1. an isolated pair of neutral Si and Sn atoms, lowest electronic state found, the interaction energy over the bare nuclei's repulsion: scalar-relativistic r2SCAN (remark: not checked against measurements) screening function of the repulsive pair potential at 1.3 Å 0.00397, screening function of the repulsive pair potential at 1.4 Å 0.00280, screening function of the repulsive pair potential at 1.5 Å 0.00191, screening function of the repulsive pair potential at 1.6 Å 0.00122, screening function of the repulsive pair potential at 1.8 Å 0.000317, screening function of the repulsive pair potential at 2 Å -0.000216
2. Na + Pd system (two neutral atoms in free space), lowest-energy state found, ratio of the interatomic potential to the unscreened nuclear repulsion: scalar-relativistic r2SCAN (remark: not checked against measurements) screening function of the repulsive pair potential at 0.2 Å 0.256, screening function of the repulsive pair potential at 0.25 Å 0.197, screening function of the repulsive pair potential at 0.3 Å 0.154, screening function of the repulsive pair potential at 0.35 Å 0.124, screening function of the repulsive pair potential at 0.4 Å 0.102, screening function of the repulsive pair potential at 0.45 Å 0.0836
3. an isolated pair of neutral P and I atoms, lowest electronic state found, the interaction energy over the bare nuclei's repulsion: scalar-relativistic r2SCAN (remark: not checked against measurements) screening function of the repulsive pair potential at 1.2 Å 0.00713, screening function of the repulsive pair potential at 1.3 Å 0.00523, screening function of the repulsive pair potential at 1.4 Å 0.00371, screening function of the repulsive pair potential at 1.5 Å 0.00252, screening function of the repulsive pair potential at 1.6 Å 0.00161, screening function of the repulsive pair potential at 1.8 Å 0.000431
4. Na + Ir system (two neutral atoms in free space), lowest-energy state found, ratio of the interatomic potential to the unscreened nuclear repulsion: scalar-relativistic r2SCAN (remark: not checked against measurements; lacks spin-orbit coupling, which matters here) screening function of the repulsive pair potential at 0.9 Å 0.0114, screening function of the repulsive pair potential at 1 Å 0.00794, screening function of the repulsive pair potential at 1.1 Å 0.00546, screening function of the repulsive pair potential at 1.2 Å 0.00372, screening function of the repulsive pair potential at 1.3 Å 0.00253, screening function of the repulsive pair potential at 1.4 Å 0.00174
5. Ne + Re system (two neutral atoms in free space), lowest-energy state found, ratio of the interatomic potential to the unscreened nuclear repulsion: scalar-relativistic r2SCAN (remark: not checked against measurements; lacks spin-orbit coupling, which matters here) screening function of the repulsive pair potential at 1.5 Å 0.00132, screening function of the repulsive pair potential at 1.6 Å 0.000994, screening function of the repulsive pair potential at 1.8 Å 0.000530, screening function of the repulsive pair potential at 2 Å 0.000293, screening function of the repulsive pair potential at 2.2 Å 0.000171, screening function of the repulsive pair potential at 2.4 Å 0.000103
6. Be + Ba system (two neutral atoms in free space), lowest-energy state found, ratio of the interatomic potential to the unscreened nuclear repulsion: scalar-relativistic r2SCAN (remark: not checked against measurements) screening function of the repulsive pair potential at 1.5 Å 0.00432, screening function of the repulsive pair potential at 1.6 Å 0.00326, screening function of the repulsive pair potential at 1.8 Å 0.00187, screening function of the repulsive pair potential at 2 Å 0.000949, screening function of the repulsive pair potential at 2.2 Å 0.000337, screening function of the repulsive pair potential at 2.4 Å -2.43e-05
7. Se + Br system (two neutral atoms in free space), lowest-energy state found, ratio of the interatomic potential to the unscreened nuclear repulsion: scalar-relativistic r2SCAN (remark: not checked against measurements) screening function of the repulsive pair potential at 0.3 Å 0.135, screening function of the repulsive pair potential at 0.35 Å 0.106, screening function of the repulsive pair potential at 0.4 Å 0.0844, screening function of the repulsive pair potential at 0.45 Å 0.0677, screening function of the repulsive pair potential at 0.5 Å 0.0551, screening function of the repulsive pair potential at 0.6 Å 0.0377
8. an isolated pair of neutral O and Rh atoms, lowest electronic state found, the interaction energy over the bare nuclei's repulsion: scalar-relativistic r2SCAN (remark: not checked against measurements) screening function of the repulsive pair potential at 1 Å 0.00712, screening function of the repulsive pair potential at 1.1 Å 0.00414, screening function of the repulsive pair potential at 1.2 Å 0.00202, screening function of the repulsive pair potential at 1.3 Å 0.000554, screening function of the repulsive pair potential at 1.4 Å -0.000415, screening function of the repulsive pair potential at 1.5 Å -0.00101
9. an isolated pair of neutral Cr and Tc atoms, lowest electronic state found, the interaction energy over the bare nuclei's repulsion: scalar-relativistic r2SCAN (remark: not checked against measurements; r2SCAN's free Tc atom has a configuration that isn't the lowest in CCSD(T)) screening function of the repulsive pair potential at 0.9 Å 0.00998, screening function of the repulsive pair potential at 1 Å 0.00639, screening function of the repulsive pair potential at 1.1 Å 0.00404, screening function of the repulsive pair potential at 1.2 Å 0.00245, screening function of the repulsive pair potential at 1.3 Å 0.00138, screening function of the repulsive pair potential at 1.4 Å 0.000677
10. Tc + Ta system (two neutral atoms in free space), lowest-energy state found, ratio of the interatomic potential to the unscreened nuclear repulsion: scalar-relativistic r2SCAN (remark: not checked against measurements; r2SCAN's free Tc atom has a configuration that isn't the lowest in CCSD(T); lacks spin-orbit coupling, which matters here) screening function of the repulsive pair potential at 1.1 Å 0.00300, screening function of the repulsive pair potential at 1.2 Å 0.00189, screening function of the repulsive pair potential at 1.3 Å 0.00114, screening function of the repulsive pair potential at 1.4 Å 0.000628, screening function of the repulsive pair potential at 1.5 Å 0.000284, screening function of the repulsive pair potential at 1.6 Å 5.86e-05
11. an isolated pair of neutral F and Hf atoms, lowest electronic state found, the interaction energy over the bare nuclei's repulsion: scalar-relativistic r2SCAN (remark: not checked against measurements; lacks spin-orbit coupling, which matters here) screening function of the repulsive pair potential at 1.4 Å 1.63e-05, screening function of the repulsive pair potential at 1.5 Å -0.000558, screening function of the repulsive pair potential at 1.6 Å -0.000942
12. Mn + Pb system (two neutral atoms in free space), lowest-energy state found, ratio of the interatomic potential to the unscreened nuclear repulsion: scalar-relativistic r2SCAN (remark: not checked against measurements; lacks spin-orbit coupling, which matters here) screening function of the repulsive pair potential at 1.6 Å 0.000844, screening function of the repulsive pair potential at 1.8 Å 0.000353, screening function of the repulsive pair potential at 2 Å 8.37e-05, screening function of the repulsive pair potential at 2.2 Å -5.89e-05, screening function of the repulsive pair potential at 2.4 Å -0.000130
13. an isolated pair of neutral O and Fe atoms, lowest electronic state found, the interaction energy over the bare nuclei's repulsion: scalar-relativistic r2SCAN (remark: not checked against measurements) screening function of the repulsive pair potential at 0.9 Å 0.0104, screening function of the repulsive pair potential at 1 Å 0.00618, screening function of the repulsive pair potential at 1.1 Å 0.00312, screening function of the repulsive pair potential at 1.2 Å 0.000745, screening function of the repulsive pair potential at 1.3 Å -0.000859, screening function of the repulsive pair potential at 1.4 Å -0.00186